Simulation summary

CCSD(T)//ωB97X-D3(BJ) predicts that gaseous HfCl4(CO) (name: carbonyltetrachlorohafnium) (remark: not checked against measurements) has an IE_v of 11.65 eV, an adiabatic ionization energy of 10.70 eV, a vertical first electron affinity of 0.72 eV, an adiabatic electron affinity of 1.79 eV and an anion vertical electron detachment energy (VEDE) of 2.74 eV.

PBE0-D3(BJ)//ωB97X-D3(BJ) gives gaseous GaMe2(iPr-amd) (name: (N,N'-diisopropylacetamidinato)dimethylgallium) (remark: not checked against measurements) an IE_v of 7.36 eV and an adiabatic ionization energy of 7.07 eV.

CCSD(T)//ωB97X-D3(BJ) predicts that gaseous MoCpMe(CO) (name: carbonyl(cyclopentadienyl)(methyl)molybdenum) (remark: not checked against measurements; a ground state's spin is unsure) has an IE_v of 7.06 eV, an adiabatic ionization energy of 6.20 eV and an adiabatic electron affinity of 1.41 eV.

ωB97M-V//ωB97X-D3(BJ) predicts that gaseous TeMe(OSiMe3) (name: methyl(trimethylsiloxo)tellurium) (remark: not checked against measurements) has an IE_v of 7.85 eV, an adiabatic ionization energy of 7.50 eV, an adiabatic electron affinity of 0.86 eV and an anion vertical electron detachment energy (VEDE) of 2.21 eV.

PBE0-D3(BJ)//ωB97X-D3(BJ) predicts that gaseous BCl2(hmds) (name: (bis(trimethylsilyl)amino)dichloroborane) has an IE_v of 9.00 eV.

B2GP-PLYP-D3(BJ)//ωB97X-D3(BJ) predicts that gaseous Sc(NH2)(OEt)2 (name: amidodiethoxoscandium) (remark: not checked against measurements) has an IE_v of 8.81 eV, an adiabatic ionization energy of 8.15 eV, an adiabatic electron affinity of 0.19 eV and an anion vertical electron detachment energy (VEDE) of 0.39 eV.

B2GP-PLYP-D3(BJ)//ωB97X-D3(BJ) gives gaseous Ge(MeCp)2 (name: bis(methylcyclopentadienyl)germanium) (remark: not checked against measurements) an IE_v of 7.58 eV, an adiabatic ionization energy (AIE) including structural rearrangement of the cation of 6.98 eV, an AEA (anion rearranges) of 0.21 eV and a vertical electron detachment energy of the rearranged anion of 1.30 eV.

PBE0-D3(BJ)//ωB97X-D3(BJ) predicts that gaseous Pt(CO)3(py) (name: tricarbonyl(pyridine)platinum) (remark: not checked against measurements) has an IE_v of 8.07 eV, an adiabatic ionization energy of 7.04 eV, an adiabatic electron affinity for forming the anion as weakly bound fragments of 1.42 eV and an anion vertical detachment energy (anion consists of loosely bound fragments) of 1.83 eV.